formula	system	theory	remark	result
SiF2I(ads) → SiFI(ads) + F(ads) on Si-terminated Mo3Si(110)	-	RPBE//rev-vdW-DF2	not checked against measurements	ΔE of reaction with adsorbates at infinite separation 0.38 eV
CH3CH(CH2)CH3(ads) → CH3C(CH2)CH3(ads) + H(ads) on Al-terminated Al3Ta(110)	-	r²SCAN+rVV10//rev-vdW-DF2	not checked against measurements	ΔE of reaction with adsorbates at infinite separation 0.74 eV
conversion of adsorbed CH2NC(CH3)NC and adsorbed oxygen into adsorbed CHNC(CH3)NC and adsorbed OH on Rh(111)	-	r²SCAN+rVV10//rev-vdW-DF2	not checked against measurements; the slab's lower magnetic state isn't used	ΔE of reaction with adsorbates at infinite separation -0.06 eV
surface reaction CH3N(CH)CH2_ads → CH3N(CH)CH_ads + H_ads on single-crystal Ir(111)	-	r²SCAN+rVV10//rev-vdW-DF2	not checked against measurements	ΔE of reaction with adsorbates at infinite separation -0.19 eV
Ti(C2H5)(CH3)Cl2(ads) → Ti(C2H4)(CH3)Cl2(ads) + H(ads) on Al-terminated Al3Ti(110)	-	r²SCAN+rVV10//rev-vdW-DF2	this method puts whole depositions too far uphill	ΔE of reaction with adsorbates at infinite separation 0.35 eV
reaction Si(CH3)3(N(C(CH3)(NCH3))(CH3))* → Me-amd* + Si(CH3)3* on Cu(111)	Me-amd: N,N'-dimethylacetamidinate	r²SCAN+rVV10//rev-vdW-DF2	not checked against measurements	ΔE of reaction with adsorbates at infinite separation -0.22 eV
Ta(CH3)Cl* → Ta(CH3)* + Cl* on the N-terminated ε-TaN(10-11) surface	-	RPBE//rev-vdW-DF2	this method puts whole depositions too far uphill	ΔE of reaction with adsorbates at infinite separation 0.11 eV
silicon-rich hydrogenated amorphous silicon nitride (SiN:H) with 13% H (modelled as Si52N56H16)	reaction Si-Si + HF → Si-F + H-Si of one molecule with one Si-Si bond, mean over 3 typical bonds	r²SCAN+rVV10	this method missed its lab check on reaction energies; the glass is a bond-switching model; many such bonds gave no path	reaction energy ΔE referenced to the isolated molecule and the bare glass, negative if favorable -0.93 eV
a-WO3 surface (4.1 OH nm⁻²) representing the native oxide of tungsten	reaction O-H* + Ru(acac)3 → O-Ru(acac)2* + Hacac (Ru(acac)3 = tris(acetylacetonato)ruthenium), cell footprint 1.46 nm²	optB88-vdW//r²SCAN+rVV10	not checked against measurements; one patch of a glass that a learned potential made	ΔEr for non-interacting reactants going to non-interacting products -1.45 eV
cyclo[CCCH(O)CHCH]* → CHCHCCCHO* on Mo(321)	-	optB88-vdW//rev-vdW-DF2	not checked against measurements	ΔE of reaction with adsorbates at infinite separation -0.40 eV
CHCHCCHC_ad → CHCCCHC_ad + H_ad on TiSi2(021) (C49 phase, Si termination, axes b > c > a)	-	rev-vdW-DF2	not checked against measurements; the surface itself rearranges	ΔE of reaction with adsorbates at infinite separation 0.60 eV
MoO(OH)Br2(ad) → MoO2Br2(ad) + H(ad) on β-Mo2N(001) (Mo/N-terminated)	-	r²SCAN+rVV10//rev-vdW-DF2	this method puts whole depositions too far uphill	ΔE of reaction with adsorbates at infinite separation -0.79 eV
H2O_ads + O_ads → 2 OH_ads over RuAl(100) with Al termination	-	RPBE//rev-vdW-DF2	not checked against measurements	ΔE of reaction with adsorbates at infinite separation -1.01 eV
dissociation of adsorbed CH3C(CH2)NCCH3 into CH3CNC(CH2)CH2* and H* on Al-terminated θ-CuAl2(001)	-	r²SCAN+rVV10//rev-vdW-DF2	not checked against measurements	ΔE of reaction with adsorbates at infinite separation 0.34 eV
bare monoclinic ZrO2(-111)	reaction Hf(NEtMe)4 → Hf(NEtMe)3* + NEtMe* (dissociative adsorption), 1.33 nm² cell	RPBE//r²SCAN+rVV10	not checked against measurements	E_rxn (product vs. separated reactants) 1.14 eV; product energy referenced to the separated reactants, at the energetically preferred site found 0.22 eV
α-cristobalite SiO2(101) with 4.9 single silanols per nm²	reaction O-Zr(C5H5)(NMe2)2* + O3 → O-Zr(C5H5)(NMe2)(NMeCH2-OOOH)* (oxidant's insertion; following O-H* + ZrCp(NMe2)3 → O-Zr(C5H5)(NMe2)2* + HNMe2; the grafted Zr is bonded to one O of the surface), 1.63 nm² cell	RPBE//r²SCAN+rVV10	not checked against measurements	E_rxn (product vs. separated reactants) -1.27 eV; product energy referenced to the separated reactants, at the energetically preferred site found -1.54 eV
conversion of adsorbed CH3N(CH2)CH3 and adsorbed oxygen into adsorbed CH3N(CH)CH3 and adsorbed OH on Ru(0001)	-	r²SCAN+rVV10//rev-vdW-DF2	not checked against measurements	ΔE of reaction with adsorbates at infinite separation 0.55 eV
hydroxylated rutile SnO2(110) with 4.7 terminal OH and 4.7 bridging OH per nm²	reaction O-H* + Sn(NMe2)4 → O-Sn(NMe2)3* + HNMe2 (first ligand exchange), cell cross-section 1.29 nm² parallel to the surface	r²SCAN+rVV10	not checked against measurements; charge probably enters the slab's conduction band, so it's sensitive to the k-mesh and method; sensitive to the slab's thickness	energy of the separated products relative to the separated reactants, at the best site found -1.32 eV
conversion of the ring species cyclo[C(CH3)CH2CH2CH2CH]* to cyclo[C(CH3)CH2CH2CHCH]* with release of H* onto Pt(111)	-	optB88-vdW//rev-vdW-DF2	not checked against measurements	ΔE of reaction with adsorbates at infinite separation -0.13 eV
reaction of adsorbed Nb(CH3)3Cl2 with adsorbed H to form adsorbed Nb(CH3)3Cl and adsorbed HCl on the Si-terminated (10-12) facet of NbSi2	-	RPBE//rev-vdW-DF2	this method puts whole depositions too far uphill	ΔE of reaction with adsorbates at infinite separation 0.43 eV
SiCl2I2(ads) → SiCl2I(ads) + I(ads) on Si-terminated TaSi2(10-12)	-	RPBE//rev-vdW-DF2	not checked against measurements; the surface itself rearranges	ΔE of reaction with adsorbates at infinite separation -1.10 eV
the reaction Ir(CH2CHCH2)2(CH2CCH2)* → Ir(CH2CHCH2)2* + CH2CCH2* on Si-terminated IrSi(011) (axes b < a < c)	-	r²SCAN+rVV10//rev-vdW-DF2	this method puts whole depositions too far uphill	ΔE of reaction with adsorbates at infinite separation -0.09 eV
fluorinated monoclinic HfO2(-111), with 18.3 F per nm²	ligand transfer F* + GeCl4 → Cl* + GeFCl3, which hands Cl to a top Hf atom (originally bonded to 5 F and 3 O), 1.31 nm² cell	rev-vdW-DF2//r²SCAN+rVV10	not checked against measurements; other bonds change too; the product has a lower form; the starting site has a lower form; the surface is metastable, as it has a lower form	energy change of reaction, separated reactants to products after desorption 1.37 eV; desorption energy (E_des) of the gas-phase product 0.93 eV
a-SiC:H with 42 at.% H (modeled as Si40C44H60)	reaction Si-Si + NH3 → Si-NH2 + H-Si of one molecule with one Si-Si bond, one typical scissile bond of 2.21 Å, first coordination shell of the attacked Si: 1 H, 2 C, 1 Si, of the leaving Si: 3 C, 1 Si at 88°, 100° and 115° from the bond	r²SCAN on r²SCAN+rVV10 geometries	the same calculation in r2SCAN+rVV10 missed its lab check on reaction energies; the glass is a bond-switching model; other bonds change too; the attacked bond doesn't fully break	reaction energy ΔE referenced to the isolated molecule and the bare glass, negative if favorable 1.31 eV